Simulation summary

| Formula | Symmetry | Case | Method | Remark | Result |
|---|---|---|---|---|---|
| orthorhombic Hg2MgSSe2 (010) | Cmc2_1 | 7.3 Å film | HSE06 | - | ionisation energy 6.3 eV |
| La2Pd2Si3Ge | Amm2 | - | HSE06 | - | computed energy band gap 0.0 eV |
| huanzalaite (magnesium tungstate) | - | Mn at the Mg position (MnMg), 1 in 4 | HISS | doubtful: differences from other cells or methods may come from unequal k-meshes, smearings or other settings | highest spin magnetic moment among all atomic sites 4.391 μB |
| monoclinic Y6P5As | C2/m | - | HSE06 | - | computed energy band gap 0.0 eV |
| monoclinic Al3GaP2Sb2 | Cm | - | HSE06 | - | computed smallest valence-to-conduction band gap at the same k-point 1.416 eV; harmonic average of the effective mass of holes over crystal directions 0.233 m_0 |
| Mg2Cd2HgTe5 | Cm | I substituting for Te (next to 2 Hg and 2 Mg), 1 in 15 | mBEEF | doubtful: it includes the strain energy of another functional's geometry | substitutional energy 0.6 eV |
| tetragonal AgMgBa | P4/nmm | neutral Mg vacancy (VMg), 24-atom cell | PBEsol | - | density of electronic states g(E) within roughly 0.4 eV on either side of the Fermi level 0.756 states/eV per atom |
| La4RhPtTe2 | P2/m | neutral La vacancy (next to 2 Pt, 1 Rh and 3 Te), 32-atom cell | optB88-vdW | - | density of electronic states g(E) within roughly 0.4 eV on either side of the Fermi level 0.590 states/eV per atom |